Relaxed structures from a DFT study of these cases:
- the etch step (*Si)2(*SiH)SiH + H(g) → (*Si)(*SiH)SiH2 + *Si• (H• breaking the Si-Si back bond; biaxially strained by -2%) on Si(100)-(2×1), with one H on each dimer atom
- the etch step H(g) → H (on the site's neighbour Si), with the surface's Si-Si parted (the first reaction of H• near the Si-Si back bond of (*Si)2(*SiH)SiH; biaxially strained by -2%) on Si(100)-(2×1), with one H on each dimer atom

They can include metastable forms, forms that only their symmetry keeps from distorting, and reference structures, such as a clean host or a free molecule. Many lattices were held, and may come from another functional. Learned potentials proposed many of the starting structures, and made any amorphous part.

A slab (25 H and 56 Si atoms, net moment 1 μB), relaxed in r2SCAN+rVV10 with the first 32 atoms held:
81
Lattice="10.6541 0 0 0 10.6541 0 0 0 25" pbc="T T F"
H 0.79 0.79 6.005
H 6.115 0.787 6
H 1.874 1.874 6.005
H 7.203 1.876 6
H 3.453 3.453 6.005
H 8.778 3.451 6
H 4.537 4.537 6.005
H 9.867 4.54 6
H 0.787 6.115 6
H 6.117 6.117 6.005
H 1.876 7.203 6
H 7.201 7.201 6.005
H 3.451 8.778 6
H 8.78 8.78 6.005
H 4.54 9.867 6
H 9.864 9.864 6.005
Si 0 0 6.928
Si 5.327 0 6.928
Si 2.663 2.663 6.928
Si 7.99 2.663 6.928
Si 0 5.327 6.928
Si 5.327 5.327 6.928
Si 2.663 7.99 6.928
Si 7.99 7.99 6.928
Si 3.995 1.332 8.287
Si 9.322 1.332 8.287
Si 1.332 3.995 8.287
Si 6.659 3.995 8.287
Si 3.995 6.659 8.287
Si 9.322 6.659 8.287
Si 1.332 9.322 8.287
Si 6.659 9.322 8.287
Si 7.962 0.027 9.66
Si 5.347 2.647 9.667
Si 10.626 2.693 9.66
Si 8.007 5.307 9.668
Si 2.638 5.35 9.657
Si 0.031 7.965 9.669
Si 5.303 8.017 9.657
Si 2.689 10.623 9.669
Si 1.33 1.337 10.949
Si 9.317 9.324 10.949
Si 3.983 4.008 10.97
Si 6.646 6.672 10.97
Si 6.654 1.337 11.119
Si 9.317 4 11.119
Si 1.345 6.648 11.125
Si 4.006 9.309 11.125
Si 10.627 0.028 12.277
Si 2.664 2.655 12.295
Si 5.326 5.328 12.292
Si 7.999 7.99 12.295
Si 7.969 2.684 12.533
Si 0.006 5.321 12.533
Si 2.689 7.965 12.543
Si 5.333 10.647 12.534
Si 1.249 9.405 13.736
Si 9.375 1.279 13.797
Si 3.926 1.39 13.793
Si 1.408 3.917 13.792
Si 6.564 4.09 13.814
Si 9.264 6.727 13.793
Si 6.737 9.246 13.793
Si 3.72 6.934 14.439
Si 2.17 0.466 15.023
Si 0.484 2.174 15.038
Si 4.841 3.13 15.05
Si 10.187 8.484 15.022
Si 8.48 10.17 15.038
Si 3.12 4.774 15.13
Si 7.525 5.812 15.05
Si 5.88 7.533 15.131
H 2.946 7.712 15.483
H 2.562 0.047 16.399
H 0.1 2.574 16.423
H 5.25 2.721 16.425
H 7.934 5.402 16.425
H 10.607 8.093 16.398
H 8.081 10.555 16.424
H 2.64 4.911 16.54
H 5.741 8.012 16.541

A slab (25 H and 56 Si atoms, net moment 1 μB), relaxed in r2SCAN+rVV10 with the first 32 atoms held:
81
Lattice="10.6541 0 0 0 10.6541 0 0 0 25" pbc="T T F"
H 0.79 0.79 6.006
H 6.115 0.788 6
H 1.874 1.874 6.006
H 7.203 1.876 6
H 3.453 3.453 6.006
H 8.778 3.451 6
H 4.537 4.537 6.006
H 9.866 4.54 6
H 0.788 6.115 6
H 6.117 6.117 6.006
H 1.876 7.203 6
H 7.201 7.201 6.006
H 3.451 8.778 6
H 8.78 8.78 6.006
H 4.54 9.866 6
H 9.864 9.864 6.006
Si 0 0 6.928
Si 5.327 0 6.928
Si 2.663 2.663 6.928
Si 7.99 2.663 6.928
Si 0 5.327 6.928
Si 5.327 5.327 6.928
Si 2.663 7.99 6.928
Si 7.99 7.99 6.928
Si 3.995 1.332 8.287
Si 9.322 1.332 8.287
Si 1.332 3.995 8.287
Si 6.659 3.995 8.287
Si 3.995 6.659 8.287
Si 9.322 6.659 8.287
Si 1.332 9.322 8.287
Si 6.659 9.322 8.287
Si 7.965 0.022 9.663
Si 5.349 2.635 9.658
Si 10.635 2.687 9.673
Si 8.029 5.296 9.672
Si 2.637 5.35 9.664
Si 0.018 7.964 9.66
Si 5.306 8.008 9.662
Si 2.677 10.65 9.662
Si 3.983 3.978 10.949
Si 1.335 1.347 10.989
Si 6.658 6.644 10.959
Si 9.313 9.312 10.957
Si 6.655 1.331 11.115
Si 9.348 3.998 11.146
Si 1.323 6.659 11.114
Si 3.994 9.336 11.089
Si 2.677 2.678 12.342
Si 5.31 5.3 12.284
Si 7.984 7.975 12.302
Si 10.64 10.648 12.291
Si 7.981 2.668 12.53
Si 2.643 8.023 12.493
Si 5.325 10.637 12.522
Si 0.036 5.333 12.584
Si 4.068 6.637 13.687
Si 9.362 1.245 13.781
Si 3.934 1.368 13.808
Si 6.57 4.06 13.798
Si 9.243 6.721 13.815
Si 6.708 9.229 13.798
Si 1.245 9.389 13.796
Si 1.459 3.948 13.883
Si 2.16 0.476 15.047
Si 0.448 2.161 15.021
Si 5.763 7.48 15.04
Si 8.452 10.161 15.048
Si 4.941 3.026 15.104
Si 7.479 5.807 15.05
Si 10.155 8.475 15.054
Si 3.027 4.332 15.638
H 3.238 5.676 16.24
H 2.546 0.076 16.431
H 0.034 2.534 16.404
H 5.511 2.48 16.373
H 7.862 5.404 16.435
H 5.341 7.886 16.412
H 10.561 8.085 16.435
H 8.056 10.572 16.426
H 2.436 3.526 16.76

A slab (25 H and 56 Si atoms, net moment 1 μB), relaxed in r2SCAN+rVV10 with the first 32 atoms held:
81
Lattice="10.6541 0 0 0 10.6541 0 0 0 25" pbc="T T F"
H 0.79 0.79 6.005
H 6.115 0.787 6
H 1.874 1.874 6.005
H 7.203 1.876 6
H 3.453 3.453 6.005
H 8.778 3.451 6
H 4.537 4.537 6.005
H 9.867 4.54 6
H 0.787 6.115 6
H 6.117 6.117 6.005
H 1.876 7.203 6
H 7.201 7.201 6.005
H 3.451 8.778 6
H 8.78 8.78 6.005
H 4.54 9.867 6
H 9.864 9.864 6.005
Si 0 0 6.928
Si 5.327 0 6.928
Si 2.663 2.663 6.928
Si 7.99 2.663 6.928
Si 0 5.327 6.928
Si 5.327 5.327 6.928
Si 2.663 7.99 6.928
Si 7.99 7.99 6.928
Si 3.995 1.332 8.287
Si 9.322 1.332 8.287
Si 1.332 3.995 8.287
Si 6.659 3.995 8.287
Si 3.995 6.659 8.287
Si 9.322 6.659 8.287
Si 1.332 9.322 8.287
Si 6.659 9.322 8.287
Si 7.968 0.026 9.663
Si 5.355 2.643 9.659
Si 10.638 2.685 9.663
Si 7.994 5.313 9.66
Si 2.641 5.354 9.664
Si 0.028 7.972 9.66
Si 5.303 8.009 9.673
Si 2.693 10.615 9.672
Si 1.35 1.335 10.96
Si 4.013 4.009 10.954
Si 6.643 6.654 10.988
Si 9.335 9.334 10.955
Si 6.66 1.337 11.115
Si 9.31 3.999 11.086
Si 1.333 6.667 11.116
Si 3.992 9.296 11.146
Si 0.018 0.009 12.301
Si 2.688 2.685 12.289
Si 5.314 5.315 12.347
Si 7.997 8.007 12.286
Si 5.321 0.013 12.529
Si 8.012 2.667 12.52
Si 10.623 5.344 12.492
Si 2.661 7.951 12.587
Si 1.354 3.927 13.696
Si 9.418 1.285 13.799
Si 3.933 1.427 13.801
Si 6.629 4.057 13.807
Si 9.26 6.749 13.787
Si 6.745 9.284 13.775
Si 1.273 9.404 13.812
Si 4.047 6.53 13.895
Si 2.188 0.512 15.049
Si 0.513 2.226 15.046
Si 7.524 5.833 15.042
Si 5.839 7.544 15.023
Si 10.172 8.492 15.049
Si 8.483 10.193 15.041
Si 4.979 3.047 15.111
Si 3.676 4.962 15.656
H 2.338 4.747 16.269
H 2.595 0.117 16.43
H 5.54 2.464 16.367
H 0.111 2.636 16.423
H 7.929 5.445 16.425
H 5.477 7.965 16.408
H 10.563 8.083 16.429
H 8.069 10.584 16.42
H 4.488 5.551 16.775
